Ge5Si [Imm2], (010) surface, 12.1 Å film, hydrogen-capped by DFT (LDA) => ionization potential 4.44 eV